Relaxed structures from a DFT study of Mg on Al's site in InAl3P4 (P-43m)

They can include metastable forms and reference structures, such as a clean host or a free molecule. Learned potentials proposed many of the starting structures, and made any amorphous part.

A periodic cell (Al17In6MgP24, charge -1), relaxed in r2SCAN:
48
Lattice="-5.5794 -5.5794 5.5794 -5.5794 5.5794 5.5794 -5.5794 0 -11.1589" pbc="T T T"
P -7.04 -1.448 -9.694
P -9.723 -1.487 -7.007
P -7.12 1.394 -6.992
Al -8.347 -2.824 -5.577
In -5.608 -0.008 -5.589
Al -8.395 2.755 -5.58
P -9.623 -4.184 -4.164
P -7.035 -1.466 -4.107
P -9.718 1.446 -4.106
Mg -11.163 -2.786 -2.791
Al -5.587 -2.789 -2.775
Al -8.349 0.014 -2.765
Al -2.792 -0.002 -2.789
Al -11.16 2.787 -2.79
P -7.04 -4.131 -1.452
P -12.604 1.449 -1.474
P -7.01 1.485 -1.459
P -9.7 4.13 -1.463
P -4.128 -1.453 -1.449
P -9.617 -1.404 -1.402
Al -8.349 -2.766 0.013
In -16.712 -0.006 0.008
In -11.138 -0.001 -0.01
In -5.587 0.004 0.006
Al -8.372 2.798 -0.008
P -9.692 -4.138 1.438
P -12.598 -1.486 1.427
P -7.033 4.128 1.45
P -7.026 -1.448 1.487
P -4.122 1.449 1.454
P -9.709 1.478 1.463
Al -11.142 -2.792 2.759
Al -5.6 -2.792 2.821
Al -13.919 -0.026 2.758
Al -8.37 0.022 2.79
Al -2.822 -0.026 2.822
Al -5.574 2.791 2.776
P -7.05 -4.138 4.141
P -9.715 -1.448 4.092
P -7.034 1.48 4.116
P -4.126 4.113 4.108
Al -8.393 -2.767 5.565
In -11.152 0.005 5.573
In -5.603 -0.001 5.584
Al -8.368 2.799 5.589
P -7.125 -1.403 6.98
P -9.731 1.485 7.04
Al -8.392 0.014 8.345

A periodic cell (Al17In6MgP24, charge +1), relaxed in r2SCAN with forces of up to 0.14 eV/Å left:
48
Lattice="-5.5794 -5.5794 5.5794 -5.5794 5.5794 5.5794 -5.5794 0 -11.1589" pbc="T T T"
P -7.071 -1.432 -9.605
P -7.265 1.311 -6.831
In -5.478 0.04 -5.636
Al -8.305 -2.699 -5.508
Al -8.491 2.765 -5.489
P -6.855 -1.435 -4.171
P -9.784 1.418 -4.047
P -9.534 -3.693 -3.663
Al -8.271 -0.035 -2.916
Mg -11.744 -2.777 -2.767
Al -2.77 -0.003 -2.805
Al -11.179 2.793 -2.727
P -9.477 -1.862 -1.862
P -4.085 -1.469 -1.489
P -7.014 1.415 -1.509
P -9.642 4.137 -1.499
P -15.321 -1.377 -1.361
P -12.65 1.45 -1.418
In -11.164 -0.135 -0.132
Al -8.319 2.777 -0.058
Al -8.234 -2.885 -0.046
In -5.546 -0.004 -0.028
In -0.122 0.052 0.077
P -9.657 1.362 1.317
P -9.645 -4.097 1.422
P -12.64 -1.463 1.418
P -7.034 -1.438 1.41
P -7.025 4.127 1.434
P -4.157 1.469 1.492
Al -11.164 -2.802 2.732
Al -11.071 2.733 2.732
Al -5.64 -2.769 2.799
Al -8.357 -0.01 2.757
Al -5.619 2.827 2.825
Al -13.832 0.05 2.865
Al -2.907 -0.031 2.873
P -9.728 -1.472 4.046
P -12.424 1.402 4.15
P -7.059 1.469 4.117
P -7.08 -4.081 4.157
P -4.193 -1.514 4.187
Al -8.472 -2.757 5.565
In -11.049 -0.054 5.62
In -5.626 0.009 5.587
Al -8.362 2.808 5.589
P -7.293 -1.274 6.914
P -9.749 1.536 7.058
Al -8.471 0.089 8.385

A periodic cell (Al17In6MgP24, atomic moments summing to 0.5 μB), relaxed in r2SCAN with forces of up to 0.11 eV/Å left:
48
Lattice="-5.5794 -5.5794 5.5794 -5.5794 5.5794 5.5794 -5.5794 0 -11.1589" pbc="T T T"
P -7.125 1.393 -6.989
In -11.155 -5.571 -5.56
Al -8.327 -2.799 -5.589
In -5.595 -0.003 -5.596
Al -8.398 2.759 -5.576
P -9.582 -4.185 -4.167
P -7.015 -1.468 -4.118
P -9.726 1.442 -4.114
Mg -11.186 -2.789 -2.802
Al -8.319 0.029 -2.803
Al -2.79 -0.014 -2.79
Al -11.156 2.793 -2.797
P -7.017 -4.146 -1.454
P -4.127 -1.466 -1.461
P -12.601 1.45 -1.484
P -7.003 1.479 -1.466
P -9.7 4.126 -1.466
P -9.561 -1.396 -1.404
Al -8.324 -2.809 0.015
In -11.165 -0.026 -0.034
In -5.58 -0.004 -0.002
Al -8.366 2.792 -0.02
P -9.685 -4.142 1.438
P -12.597 -1.494 1.429
P -9.694 1.453 1.444
P -7.023 -1.453 1.474
P -1.463 -1.45 1.463
P -4.127 1.443 1.455
P -7.036 4.117 1.452
Al -11.129 -2.8 2.761
Al -5.605 -2.802 2.815
Al -13.901 -0.04 2.781
Al -8.37 -0.006 2.785
Al -2.825 -0.027 2.814
Al -11.16 2.773 2.791
Al -5.577 2.787 2.781
P -7.058 -4.134 4.139
P -9.714 -1.456 4.095
P -4.147 -1.489 4.144
P -7.047 1.47 4.11
P -4.128 4.12 4.116
Al -8.404 -2.779 5.569
In -11.144 -0.015 5.585
In -5.599 -0.007 5.575
Al -8.372 2.796 5.586
P -7.142 -1.391 6.977
P -9.734 1.488 7.039
Al -8.407 0.027 8.347

A periodic cell (Al17In6MgP24, charge +1), relaxed in r2SCAN:
48
Lattice="-5.5794 -5.5794 5.5794 -5.5794 5.5794 5.5794 -5.5794 0 -11.1589" pbc="T T T"
P -7.144 1.399 -6.994
In -11.156 -5.571 -5.554
Al -8.328 -2.8 -5.594
In -11.154 -0.019 -5.573
In -5.578 0.002 -5.605
Al -8.402 2.771 -5.568
P -9.582 -4.173 -4.161
P -7.018 -1.459 -4.129
P -9.727 1.45 -4.111
Mg -11.174 -2.779 -2.798
Al -8.31 0.037 -2.809
Al -2.787 -0.028 -2.793
Al -11.157 2.799 -2.795
P -7.017 -4.148 -1.459
P -4.13 -1.469 -1.47
P -12.595 1.454 -1.48
P -7.001 1.487 -1.468
P -9.696 4.126 -1.466
P -9.547 -1.376 -1.397
Al -8.32 -2.821 0.008
In -11.169 -0.029 -0.033
In -5.579 -0.009 -0.01
Al -8.362 2.79 -0.019
P -9.679 -4.139 1.439
P -12.593 -1.491 1.436
P -7.023 -1.45 1.466
P -1.462 -1.452 1.457
P -4.135 1.435 1.454
P -9.687 1.457 1.453
P -7.027 4.111 1.46
Al -11.12 -2.804 2.764
Al -5.617 -2.805 2.81
Al -13.902 -0.043 2.78
Al -8.37 -0.024 2.786
Al -2.828 -0.038 2.798
Al -11.168 2.775 2.786
Al -5.569 2.78 2.788
P -7.058 -4.137 4.139
P -9.713 -1.455 4.104
P -4.144 -1.49 4.135
P -7.052 1.464 4.114
P -4.129 4.123 4.125
Al -8.413 -2.807 5.568
In -11.151 -0.015 5.582
Al -8.376 2.794 5.588
P -7.174 -1.374 6.969
P -9.739 1.492 7.04
Al -8.422 0.038 8.366

A periodic cell (Al35In12MgP48, charge -1), relaxed in r2SCAN:
96
Lattice="5.5794 11.1589 5.5794 5.5794 5.5794 -11.1589 -5.5794 11.1589 -5.5794" pbc="T T T"
Al -0.001 13.959 -13.948
Al 2.812 22.321 -13.924
P 4.11 12.621 -12.624
P 1.455 15.293 -12.614
In 0.003 11.165 -11.163
In 5.553 11.154 -11.154
Al 2.783 13.952 -11.166
In -0.03 16.747 -11.169
Al 2.806 19.55 -11.151
In 5.575 22.325 -11.16
P 4.044 9.75 -9.757
P 1.446 12.634 -9.708
P -1.46 15.274 -9.696
P 4.129 15.278 -9.709
P 1.459 18.191 -9.713
P 7.038 18.183 -9.693
P 4.142 20.864 -9.688
P 7.035 23.773 -9.697
Mg 5.582 8.363 -8.368
Al 2.771 11.157 -8.396
Al 5.58 13.933 -8.372
Al 0 13.95 -8.383
Al 2.784 16.731 -8.381
Al 5.579 19.524 -8.369
Al 2.787 22.313 -8.368
Al 8.366 22.309 -8.369
P -1.437 12.613 -7.064
P 4.027 6.981 -6.989
P 1.452 9.698 -7.033
P 7.119 9.757 -6.981
P 4.115 12.604 -7.044
P 1.455 15.278 -7.041
P 7.029 15.275 -7.034
P 4.118 18.186 -7.047
P 9.695 18.189 -7.03
P 1.449 20.857 -7.035
P 7.016 20.859 -7.05
P 4.117 23.778 -7.041
In -0.001 5.585 -5.572
Al 2.767 8.337 -5.568
In -5.554 11.164 -5.576
In -0.002 11.157 -5.587
In 5.601 11.156 -5.587
Al -2.77 13.916 -5.589
Al 2.789 13.936 -5.588
Al 8.373 13.952 -5.571
In 0 16.735 -5.583
In 5.578 16.739 -5.576
Al 2.795 19.523 -5.587
Al 8.353 19.546 -5.584
P -4.033 12.557 -4.176
P 1.442 7.025 -4.09
P -1.43 9.677 -4.131
P 4.123 9.697 -4.138
P 1.46 12.609 -4.121
P 7.034 12.624 -4.109
P -1.45 15.281 -4.13
P 4.118 15.272 -4.129
P 9.703 15.292 -4.124
P 1.465 18.19 -4.13
P 7.037 18.185 -4.121
P 4.13 20.855 -4.133
Al -0.001 2.783 -2.775
Al 2.783 5.56 -2.782
Al -0.005 8.355 -2.781
Al 5.578 8.364 -2.804
Al -2.77 11.138 -2.819
Al 2.787 11.137 -2.796
Al -0.004 13.942 -2.793
Al 5.565 13.936 -2.785
Al 2.789 16.727 -2.791
Al 8.345 16.713 -2.76
Al 0.02 19.532 -2.795
Al 5.586 19.52 -2.792
Al 2.799 22.31 -2.794
P 4.122 7.033 -1.464
P 1.452 9.693 -1.451
P -1.462 12.613 -1.462
P 4.102 12.608 -1.461
P 1.451 15.277 -1.453
P -1.438 18.224 -1.462
P 4.118 18.191 -1.463
P 1.468 20.854 -1.467
P 1.454 4.115 -1.441
P 7.001 15.254 -1.443
Al 2.788 8.358 0.003
In -0.003 11.164 -0.007
In 5.575 11.164 -0.004
Al 2.783 13.942 0.007
Al 8.365 13.944 0.006
Al 2.791 19.522 0
P 1.463 7.023 1.457
P 4.131 9.696 1.451
P 7.034 12.609 1.461
P 4.125 15.275 1.456
Al 2.796 11.146 2.797

A periodic cell (Al35In12MgP48, atomic moments summing to 0.5 μB), relaxed in r2SCAN:
96
Lattice="5.5794 11.1589 5.5794 5.5794 5.5794 -11.1589 -5.5794 11.1589 -5.5794" pbc="T T T"
Al -0.001 13.959 -13.948
P 4.115 12.62 -12.619
P 1.457 15.289 -12.614
Al 2.77 8.395 -11.159
In 0.004 11.172 -11.161
Al 2.791 13.956 -11.164
In -0.019 16.75 -11.164
In 5.579 22.327 -11.156
In 5.56 11.165 -11.144
Al 2.814 19.545 -11.149
P 4.048 9.75 -9.751
P 1.443 12.641 -9.705
P -1.461 15.276 -9.693
P 4.133 15.279 -9.704
P 1.464 18.19 -9.71
P 7.041 18.188 -9.691
P 4.144 20.863 -9.69
P 7.039 23.779 -9.697
Al -0.001 8.369 -8.368
Mg 5.57 8.367 -8.361
Al -2.782 11.171 -8.365
Al 2.773 11.174 -8.394
Al 5.587 13.943 -8.368
Al 0.002 13.965 -8.375
Al 2.796 16.74 -8.375
Al 8.377 16.735 -8.359
Al 0.009 19.526 -8.38
Al 5.583 19.531 -8.369
Al 2.793 22.318 -8.371
Al 8.367 22.315 -8.367
P 4.028 6.969 -6.983
P 1.458 9.699 -7.039
P 7.136 9.742 -6.992
P -1.437 12.625 -7.047
P 4.126 12.608 -7.04
P 1.461 15.286 -7.037
P 7.037 15.278 -7.029
P 4.125 18.196 -7.039
P 9.699 18.197 -7.024
P 1.456 20.863 -7.037
P 7.018 20.862 -7.046
P 4.119 23.781 -7.036
Al 2.784 2.788 -5.574
In -0.003 5.582 -5.571
Al 2.769 8.347 -5.568
Al -2.784 8.368 -5.574
In 5.603 11.148 -5.599
In -5.561 11.176 -5.568
In 0 11.163 -5.587
Al 2.792 13.944 -5.585
Al -2.767 13.951 -5.578
Al 8.373 13.953 -5.569
In 0.009 16.75 -5.578
In 5.58 16.743 -5.576
Al 2.796 19.534 -5.583
P -4.019 12.552 -4.177
P 1.444 7.025 -4.097
P -1.425 9.68 -4.128
P 4.131 9.693 -4.139
P 1.466 12.605 -4.126
P 7.035 12.615 -4.12
P -1.438 15.291 -4.119
P 4.123 15.274 -4.13
P 9.706 15.295 -4.124
P 1.471 18.198 -4.125
P 7.033 18.191 -4.12
P 4.127 20.867 -4.125
Al 0.002 2.791 -2.771
Al 2.789 5.574 -2.781
Al 0.001 8.357 -2.777
Al -2.759 11.144 -2.801
Al 2.793 11.139 -2.795
Al 0.008 13.944 -2.79
Al 5.564 13.932 -2.79
Al 2.79 16.731 -2.789
Al 8.336 16.716 -2.763
Al -2.762 16.756 -2.761
Al 0.019 19.538 -2.788
P 4.129 7.039 -1.46
P -1.446 12.612 -1.455
P 4.108 12.606 -1.461
P -1.431 18.225 -1.452
P 4.121 18.19 -1.459
P 1.474 20.86 -1.461
P 1.457 4.126 -1.438
P 1.462 9.688 -1.45
P 1.457 15.278 -1.449
P 7 15.251 -1.447
Al 2.8 8.365 0.009
In 0.011 11.16 -0.001
In 5.582 11.166 -0.004
Al 2.789 13.942 0.007
P 1.469 7.03 1.462
P 4.137 9.705 1.459
P 7.031 12.616 1.465
P 4.124 15.274 1.461

A periodic cell (Al17In6MgP24, net moment 1 μB), relaxed in HSE06 with forces of up to 0.10 eV/Å left:
48
Lattice="-5.5794 -5.5794 5.5794 -5.5794 5.5794 5.5794 -5.5794 0 -11.1589" pbc="T T T"
P -7.116 1.382 -6.97
Al -8.327 -2.786 -5.599
In -5.585 -0.011 -5.591
Al -8.4 2.75 -5.576
P -9.571 -4.179 -4.17
P -7.007 -1.471 -4.122
P -9.733 1.444 -4.113
Mg -11.213 -2.794 -2.797
Al -8.316 0.031 -2.821
Al -2.787 -0.01 -2.79
Al -11.164 2.791 -2.796
P -7.008 -4.148 -1.459
P -4.124 -1.466 -1.463
P -15.28 -1.446 -1.455
P -12.609 1.444 -1.483
P -7.009 1.468 -1.462
P -9.699 4.118 -1.466
P -9.541 -1.399 -1.395
Al -8.312 -2.828 0.026
In -11.183 -0.03 -0.035
In -5.574 -0.002 -0.001
In -0.019 0.008 0.02
Al -8.36 2.793 -0.018
P -9.695 -4.143 1.445
P -12.608 -1.492 1.427
P -9.691 1.438 1.431
P -7.032 4.124 1.448
P -1.472 -1.451 1.467
P -7.024 -1.447 1.469
P -4.129 1.451 1.46
Al -11.141 -2.798 2.764
Al -5.603 -2.799 2.81
Al -13.902 -0.039 2.789
Al -8.366 -0.004 2.793
Al -2.821 -0.017 2.821
Al -11.152 2.771 2.784
Al -5.582 2.797 2.788
P -7.057 -4.127 4.139
P -9.718 -1.46 4.094
P -4.153 -1.481 4.139
P -7.039 1.471 4.11
Al -8.399 -2.77 5.574
In -11.141 -0.014 5.581
In -5.606 -0.001 5.573
Al -8.37 2.789 5.582
P -7.127 -1.39 6.971
P -9.737 1.484 7.034
Al -8.4 0.022 8.332

A periodic cell (Al17In6MgP24, charge -1), relaxed in HSE06:
48
Lattice="-5.5794 -5.5794 5.5794 -5.5794 5.5794 5.5794 -5.5794 0 -11.1589" pbc="T T T"
P -7.038 -1.443 -9.697
P -9.723 -1.485 -7.006
P -7.117 1.391 -6.986
Al -8.347 -2.823 -5.576
In -5.606 -0.01 -5.591
Al -8.395 2.755 -5.579
P -9.627 -4.187 -4.168
P -7.032 -1.461 -4.109
P -9.722 1.443 -4.109
Mg -11.164 -2.787 -2.791
Al -5.589 -2.79 -2.775
Al -8.35 0.017 -2.765
Al -2.792 0.001 -2.789
Al -11.161 2.787 -2.79
P -12.601 1.446 -1.469
P -7.007 1.482 -1.454
P -9.7 4.131 -1.462
P -7.037 -4.134 -1.447
P -4.128 -1.451 -1.448
P -9.618 -1.402 -1.401
Al -8.349 -2.765 0.015
In -16.711 -0.009 0.006
In -11.137 -0.004 -0.012
In -5.585 0.001 0.004
Al -8.372 2.799 -0.006
P -9.696 -4.141 1.434
P -12.596 -1.481 1.425
P -7.031 4.133 1.447
P -7.023 -1.443 1.485
P -4.126 1.446 1.45
P -9.713 1.474 1.459
Al -11.144 -2.792 2.759
Al -5.601 -2.792 2.821
Al -13.92 -0.023 2.759
Al -8.371 0.025 2.79
Al -2.822 -0.024 2.822
Al -5.576 2.791 2.776
P -7.047 -4.141 4.146
P -9.716 -1.446 4.093
P -7.031 1.477 4.121
P -4.127 4.115 4.109
Al -8.393 -2.766 5.566
In -11.15 0.002 5.571
In -5.602 -0.004 5.582
Al -8.368 2.8 5.59
P -7.123 -1.398 6.977
P -9.735 1.482 7.037
Al -8.392 0.017 8.346

A periodic cell (Al17In6MgP24, net moment 1 μB), relaxed in HSE06:
48
Lattice="-5.5794 -5.5794 5.5794 -5.5794 5.5794 5.5794 -5.5794 0 -11.1589" pbc="T T T"
P -7.132 1.38 -6.97
Al -8.311 -2.773 -5.608
In -5.585 -0.003 -5.589
Al -8.403 2.752 -5.561
P -9.544 -4.207 -4.2
P -7.007 -1.463 -4.116
P -9.735 1.446 -4.103
Mg -11.249 -2.788 -2.789
Al -8.334 0.019 -2.802
Al -2.802 -0.003 -2.788
Al -11.159 2.795 -2.787
P -4.132 -1.458 -1.454
P -12.594 1.437 -1.477
P -7.014 1.47 -1.462
P -9.695 4.127 -1.461
P -7.012 -4.138 -1.448
P -15.281 -1.444 -1.447
P -9.576 -1.442 -1.44
Al -8.33 -2.8 0.018
In -11.137 -0.033 -0.037
In -5.584 0.004 0.004
In -0.05 0.009 0.018
Al -8.362 2.792 -0.01
P -9.697 -4.135 1.441
P -12.592 -1.488 1.419
P -9.695 1.448 1.436
P -7.028 -1.445 1.472
P -1.48 -1.45 1.477
P -4.138 1.458 1.469
P -7.042 4.132 1.456
Al -11.146 -2.797 2.766
Al -5.609 -2.791 2.814
Al -13.882 -0.044 2.801
Al -8.371 0.008 2.791
Al -2.84 -0.018 2.83
Al -11.151 2.772 2.786
Al -5.599 2.801 2.793
P -7.069 -4.12 4.142
P -9.727 -1.45 4.095
P -4.162 -1.482 4.149
P -7.046 1.474 4.122
Al -8.42 -2.761 5.573
In -11.147 -0.01 5.586
In -5.609 0.005 5.584
Al -8.382 2.795 5.588
P -7.143 -1.389 6.967
P -9.744 1.485 7.041
Al -8.401 0.031 8.344

A periodic cell (Al17In6MgP24, charge +1), relaxed in HSE06 with forces of up to 0.16 eV/Å left:
48
Lattice="-5.5794 -5.5794 5.5794 -5.5794 5.5794 5.5794 -5.5794 0 -11.1589" pbc="T T T"
P -7.07 -1.433 -9.604
P -9.768 -1.52 -6.967
P -7.263 1.309 -6.829
In -5.473 0.044 -5.634
Al -8.301 -2.704 -5.505
Al -8.492 2.762 -5.488
P -6.851 -1.435 -4.172
P -9.781 1.414 -4.045
P -9.533 -3.685 -3.658
Al -8.27 -0.038 -2.912
Mg -11.74 -2.781 -2.771
Al -2.776 -0.003 -2.801
Al -5.588 2.776 -2.848
Al -11.171 2.795 -2.728
P -9.479 -1.859 -1.863
P -4.091 -1.468 -1.48
P -7.021 1.418 -1.507
P -9.638 4.141 -1.499
P -15.313 -1.377 -1.361
P -12.642 1.451 -1.419
In -11.177 -0.124 -0.12
Al -8.326 2.777 -0.053
Al -8.241 -2.879 -0.049
In -5.551 -0.001 -0.026
In -0.137 0.024 0.049
P -9.668 1.356 1.313
P -9.641 -4.092 1.428
P -12.639 -1.461 1.417
P -7.035 -1.441 1.412
P -7.029 4.123 1.441
P -4.153 1.466 1.489
Al -11.068 2.733 2.734
Al -5.636 -2.77 2.799
Al -8.36 -0.008 2.755
Al -5.606 2.828 2.822
Al -2.909 -0.032 2.876
Al -13.835 0.056 2.86
P -9.731 -1.471 4.042
P -7.056 1.474 4.107
P -7.081 -4.078 4.157
P -12.426 1.403 4.152
Al -8.477 -2.753 5.564
In -11.05 -0.057 5.625
In -5.623 0.015 5.579
Al -8.358 2.806 5.587
P -7.288 -1.272 6.91
P -9.744 1.536 7.056
Al -8.466 0.089 8.385

A periodic cell (Al17In6MgP24, net moment 1 μB), relaxed in DD-RSH-CAM with forces of up to 0.10 eV/Å left:
48
Lattice="-5.5794 -5.5794 5.5794 -5.5794 5.5794 5.5794 -5.5794 0 -11.1589" pbc="T T T"
In -5.598 0.009 -11.139
P -7.118 1.387 -6.974
Al -8.326 -2.786 -5.598
In -5.585 -0.009 -5.593
Al -8.401 2.75 -5.576
P -9.569 -4.175 -4.166
P -7.009 -1.471 -4.12
P -9.732 1.446 -4.111
Mg -11.211 -2.793 -2.797
Al -8.315 0.031 -2.821
Al -2.787 -0.01 -2.79
Al -11.164 2.791 -2.796
P -7.01 -4.147 -1.46
P -4.122 -1.469 -1.466
P -15.277 -1.449 -1.458
P -12.611 1.446 -1.485
P -7.011 1.47 -1.464
P -9.697 4.116 -1.469
P -9.538 -1.402 -1.399
Al -8.312 -2.827 0.026
In -11.183 -0.03 -0.036
In -5.575 -0.002 -0.002
Al -8.36 2.794 -0.019
P -9.693 -4.141 1.446
P -12.61 -1.494 1.429
P -9.689 1.441 1.433
P -1.475 -1.452 1.469
P -7.026 -1.449 1.472
P -4.127 1.452 1.462
P -7.035 4.123 1.45
Al -11.141 -2.798 2.763
Al -5.604 -2.799 2.811
Al -13.901 -0.04 2.789
Al -8.366 -0.004 2.793
Al -2.822 -0.018 2.822
Al -11.154 2.771 2.784
Al -5.582 2.797 2.787
P -7.06 -4.126 4.139
P -9.716 -1.462 4.091
P -4.15 -1.484 4.138
P -7.041 1.472 4.109
Al -8.4 -2.77 5.574
In -11.14 -0.015 5.58
In -5.606 -0.003 5.574
Al -8.37 2.79 5.582
P -7.129 -1.393 6.976
P -9.735 1.487 7.036
Al -8.401 0.023 8.332

A periodic cell (Al17In6MgP24, charge -1), relaxed in DD-RSH-CAM:
48
Lattice="-5.5794 -5.5794 5.5794 -5.5794 5.5794 5.5794 -5.5794 0 -11.1589" pbc="T T T"
P -7.04 -1.448 -9.694
P -9.723 -1.487 -7.007
P -7.12 1.394 -6.992
Al -8.347 -2.824 -5.577
In -5.608 -0.008 -5.589
Al -8.395 2.755 -5.58
P -9.623 -4.184 -4.164
P -7.035 -1.466 -4.107
P -9.718 1.446 -4.106
Mg -11.163 -2.786 -2.791
Al -5.587 -2.789 -2.775
Al -8.349 0.014 -2.765
Al -2.792 -0.002 -2.789
Al -11.16 2.787 -2.79
P -7.04 -4.131 -1.452
P -12.604 1.449 -1.474
P -7.01 1.485 -1.459
P -9.7 4.13 -1.463
P -4.128 -1.453 -1.449
P -9.617 -1.404 -1.402
Al -8.349 -2.766 0.013
In -16.712 -0.006 0.008
In -11.138 -0.001 -0.01
In -5.587 0.004 0.006
Al -8.372 2.798 -0.008
P -9.692 -4.138 1.438
P -12.598 -1.486 1.427
P -7.033 4.128 1.45
P -7.026 -1.448 1.487
P -4.122 1.449 1.454
P -9.709 1.478 1.463
Al -11.142 -2.792 2.759
Al -5.6 -2.792 2.821
Al -13.919 -0.026 2.758
Al -8.37 0.022 2.79
Al -2.822 -0.026 2.822
Al -5.574 2.791 2.776
P -7.05 -4.138 4.141
P -9.715 -1.448 4.092
P -7.034 1.48 4.116
P -4.126 4.113 4.108
Al -8.393 -2.767 5.565
In -11.152 0.005 5.573
In -5.603 -0.001 5.584
Al -8.368 2.799 5.589
P -7.125 -1.403 6.98
P -9.731 1.485 7.04
Al -8.392 0.014 8.345

A periodic cell (Al17In6MgP24, net moment 1 μB), relaxed in DD-RSH-CAM:
48
Lattice="-5.5794 -5.5794 5.5794 -5.5794 5.5794 5.5794 -5.5794 0 -11.1589" pbc="T T T"
P -7.134 1.384 -6.973
Al -8.312 -2.774 -5.607
In -5.584 -0.003 -5.592
Al -8.404 2.752 -5.561
P -9.544 -4.198 -4.19
P -7.009 -1.464 -4.115
P -9.734 1.448 -4.101
Mg -11.247 -2.789 -2.791
Al -8.333 0.02 -2.803
Al -2.801 -0.002 -2.787
Al -11.16 2.795 -2.787
P -4.129 -1.461 -1.458
P -12.597 1.44 -1.479
P -7.016 1.472 -1.464
P -9.692 4.124 -1.465
P -7.013 -4.137 -1.45
P -15.278 -1.447 -1.45
P -9.571 -1.445 -1.443
Al -8.329 -2.801 0.019
In -11.14 -0.035 -0.039
In -5.584 0.003 0.003
In -0.046 0.012 0.022
Al -8.363 2.793 -0.011
P -9.695 -4.134 1.443
P -12.595 -1.491 1.421
P -9.693 1.449 1.437
P -1.482 -1.451 1.48
P -7.031 -1.447 1.474
P -4.136 1.46 1.472
P -7.044 4.13 1.458
Al -11.146 -2.797 2.765
Al -5.61 -2.791 2.815
Al -13.882 -0.042 2.799
Al -8.372 0.008 2.791
Al -2.84 -0.018 2.83
Al -11.152 2.772 2.785
Al -5.6 2.801 2.794
P -7.072 -4.118 4.141
P -9.724 -1.454 4.092
P -4.159 -1.485 4.147
P -7.049 1.476 4.121
Al -8.42 -2.761 5.573
In -11.146 -0.012 5.586
In -5.609 0.003 5.585
Al -8.382 2.795 5.588
P -7.145 -1.392 6.972
P -9.743 1.488 7.044
Al -8.402 0.032 8.344

A periodic cell (Al17In6MgP24, charge +1), relaxed in DD-RSH-CAM with forces of up to 0.13 eV/Å left:
48
Lattice="-5.5794 -5.5794 5.5794 -5.5794 5.5794 5.5794 -5.5794 0 -11.1589" pbc="T T T"
P -7.071 -1.433 -9.602
P -9.766 -1.524 -6.969
P -7.268 1.313 -6.83
In -5.473 0.046 -5.636
Al -8.301 -2.705 -5.504
Al -8.494 2.764 -5.486
P -6.852 -1.436 -4.172
P -9.78 1.415 -4.042
P -9.534 -3.685 -3.658
Al -8.27 -0.04 -2.912
Mg -11.739 -2.781 -2.771
Al -2.776 -0.003 -2.801
Al -5.589 2.776 -2.849
Al -11.172 2.795 -2.728
P -9.476 -1.863 -1.868
P -4.089 -1.472 -1.484
P -7.023 1.42 -1.509
P -9.636 4.138 -1.503
P -15.312 -1.378 -1.362
P -12.643 1.451 -1.418
In -11.173 -0.13 -0.126
Al -8.327 2.777 -0.053
Al -8.241 -2.878 -0.05
In -5.55 0 -0.027
In -0.129 0.032 0.057
P -9.668 1.356 1.313
P -9.639 -4.089 1.43
P -12.641 -1.46 1.417
P -7.037 -1.442 1.414
P -7.032 4.121 1.442
P -4.151 1.468 1.492
Al -11.069 2.732 2.733
Al -5.637 -2.77 2.8
Al -8.361 -0.007 2.754
Al -5.607 2.829 2.822
Al -2.91 -0.033 2.876
Al -13.835 0.056 2.859
P -9.729 -1.474 4.038
P -7.057 1.475 4.106
P -7.083 -4.078 4.157
P -12.427 1.404 4.151
Al -8.477 -2.753 5.563
In -11.049 -0.058 5.627
In -5.622 0.013 5.58
Al -8.357 2.807 5.587
P -7.291 -1.274 6.914
P -9.742 1.54 7.059
Al -8.467 0.091 8.387
